DFT results

Task: estimate the LDA result for a parallel bilayer of GaSe-type AlS on HfS2 midway between AbC AbbA and AbC BccB stacking (sites lettered from the bottom, anions in capitals, strained to a common lattice) (remark: not checked against measurements).
Answer: energy relative to AbC AbbA stacking 21.43 meV per unit cell, interlayer spacing between the facing atomic planes 3.065 Å and electrostatic potential step (vacuum above minus below) 108.7 mV